| Formula | Symmetry | Functional | √⟨u_c²⟩ of Cs at 298 K [Å] | Root-mean-square displacement of cesium perpendicular to the c axis at 298 K [Å] | √⟨u_c²⟩ of Ag at 298 K [Å] | Root-mean-square displacement of silver perpendicular to the c axis at 298 K [Å] | √⟨u_c²⟩ of O at 298 K [Å] | Root-mean-square displacement of oxygen perpendicular to the c axis at 298 K [Å] |
|---|---|---|---|---|---|---|---|---|
| AgCsO | I4/mmm, no. 139 | r2SCAN+rVV10 | 0.140 | 0.148 | 0.147 | 0.134 | 0.166 | 0.137 |